Compound & Case & Theory & Remark & ¹⁷O NMR quadrupolar coupling parameter C_Q [MHz] \\
\hline
InGaZnO$_4$ (amorphous, low density, 5.53 g/cm³) & O atom (bonded to 1 In, 1 Ga and 1 Zn; 3.37 Å from the defect) at an O vacancy holding one H (charge -1; as H on metal; the missing O was bonded to 1 Ga and 2 Zn; nearest metals Ga at 1.6 Å, Zn at 2.4 Å, Zn at 2.8 Å, Zn at 3.3 Å and Ga at 3.3 Å) & LAK on r²SCAN geometries & such values missed their lab check; a learned potential made the glass; metals trap two of the electrons, and in HSE06 such forms are almost never as stable as charge +1 & 5.03 \\